First-principles data

PBEsol on HSE06 geometries gives a substitutional manganese impurity at the titanium site in tetragonal strontium titanate (charge 0, spin 3/2, about C1 symmetry, nucleus: Mn with 6 O at 1.86 to 1.96 Å, part of the defect and with the most spin) (remark: transition-metal guests' couplings missed their lab check; some of the distortion may be the host's own; its structure isn't quite that of the measured centre; the orbital term is left out, and may be large) an isotropic part of the manganese-55 hyperfine interaction of -117 MHz and an A_aniso(⁵⁵Mn) (A∥ = A_iso + 2A_aniso) of 0.87 MHz. HSE gives a substitutional manganese impurity at the gallium site neighboring a substitutional phosphorus impurity at the nitrogen site in wurtzite gallium nitride (charge 0, spin 2, about C3v symmetry, nucleus: Mn with 3 N at 1.99 Å and 1 P at 2.24 Å, part of the defect and with the most spin) (remark: transition-metal guests' couplings missed their lab check; the orbital term is left out, and may be large) an isotropic part of the manganese-55 hyperfine interaction of -85.5 MHz and an A_aniso(⁵⁵Mn) (A∥ = A_iso + 2A_aniso) of -26.9 MHz.